Q: What does DFT-r2SCAN give for LaAlV2O8 (P-3m1)?
A: The bulk modulus B0 is 117 GPa.

Q: What does DFT-r2SCAN give for In3GaN4 (Cm, monoclinic)?
A: The bulk modulus B0 is 150 GPa.

Task: estimate the DFT-r2SCAN result for Zr5Sn2C3 (R-3m, rhombohedral).
Answer: bulk modulus B0 149 GPa

Q: What does DFT-r2SCAN give for Sc6GeSe2S3 (C2/m, monoclinic)?
A: The bulk modulus B0 is 93 GPa.

Q: What does DFT-r2SCAN give for Ca2ScGaS5 (Cmc21, orthorhombic)?
A: The bulk modulus B0 is 55 GPa.

Task: estimate the DFT-r2SCAN result for PrSbO4 (P21/c, monoclinic).
Answer: bulk modulus B0 88 GPa

Q: What does DFT-r2SCAN give for K2Be(SeO4)2·2H2O (P21/c)?
A: The bulk modulus B0 is 26 GPa.

Q: What does DFT-r2SCAN give for La3Pd2CuAl3 (P-62m)?
A: The bulk modulus B0 is 79 GPa.

Q: What does DFT-r2SCAN give for Mg5Ag4Ga (P4/mmm, tetragonal)?
A: The bulk modulus B0 is 67 GPa.

Q: What does DFT-r2SCAN give for FePt3 (Pmmn, orthorhombic)?
A: The bulk modulus B0 is 243 GPa.

Task: estimate the r²SCAN+U result for CuMnGaO4 (P4122, tetragonal).
Answer: bulk modulus B0 178 GPa

Task: estimate the DFT-r2SCAN result for MnPd4Zn3 (Pmmm).
Answer: bulk modulus B0 155 GPa

Q: What does DFT-r2SCAN give for Cu3Au-type VIr3?
A: The bulk modulus B0 is 349 GPa.

Task: estimate the DFT-r2SCAN result for L12 Pd3Au (Pm-3m).
Answer: bulk modulus B0 174 GPa

Task: estimate the DFT-r2SCAN result for calcite-type GaBO3 (R-3c, rhombohedral).
Answer: bulk modulus B0 215 GPa

Task: estimate the r²SCAN+rVV10 result for CdZn4Te4Se (Imm2, orthorhombic).
Answer: bulk modulus B0 53 GPa

Task: estimate the r²SCAN+rVV10 result for C6H7BrO4 (P21).
Answer: bulk modulus B0 11 GPa

Q: What does DFT-r2SCAN give for Zr5Si3N (P63/mcm, hexagonal)?
A: The bulk modulus B0 is 158 GPa.

Task: estimate the DFT-r2SCAN result for HfBeSi (P63/mmc, hexagonal).
Answer: bulk modulus B0 153 GPa

Task: estimate the DFT-r2SCAN result for DyZnTl (P63/mmc, hexagonal).
Answer: bulk modulus B0 72 GPa

Q: What does DFT-r2SCAN give for Ag5Au (Amm2, orthorhombic)?
A: The bulk modulus B0 is 110 GPa.

Q: What does DFT-r2SCAN give for Rh2AuSi (P4/mmm)?
A: The bulk modulus B0 is 208 GPa.

Q: What does DFT-r2SCAN give for BaSnNb2O8 (C2/m, monoclinic)?
A: The bulk modulus B0 is 42 GPa.

Task: estimate the DFT-r2SCAN result for YSc5Ru4 (P4/mmm).
Answer: bulk modulus B0 102 GPa